- Ag₂Au₁₀La (space group P1̄), Ni-for-Au substitution (Ni(Au)) (site 5 of 6), 1-in-20 replacement: vdW-DF2 (remark: doubtful: it includes the strain energy of another functional's geometry) substitutional energy 0.81 eV
- IrMgLi₂ (space group P4̄3m), Cd-for-Mg substitution (Cd(Mg)) (next to 4 Ir, 4 Li and 6 Mg), 1-in-8 replacement: r²SCAN-L (remark: doubtful: it includes the strain energy of another functional's geometry) substitutional energy 0.58 eV
- ZnCd₅S₂Se₄ (space group Cm), As-for-Se substitution (As(Se)) (site 3 of 4), 1-in-12 replacement: HSE06 substitutional energy 2.56 eV
- CaSb (space group P-62m), Cd substituting for Sb (site 2 of 2), 1 in 18: HSE06 (remark: doubtful) substitutional energy 1.13 eV
- La₂GeMoO₈ (space group I4̄), Al-for-Ge substitution (Al(Ge)), 1-in-5 replacement: r²SCAN+rVV10 substitutional energy -0.56 eV
- stannite HgCu₂GeS₄, Nb-for-Hg substitution (Nb(Hg)), 1-in-5 replacement: r²SCAN+D3(BJ)-ATM substitutional energy -0.02 eV
- L10 NiFe (space group P4/mmm), Mn substituting for Fe, 1 in 16: r2SCAN substitutional energy -0.05 eV
- La2Au3Cu (space group Pmm2), Cd substituting for Au (next to 3 Au), 1 in 12: r2SCAN substitutional energy 0.75 eV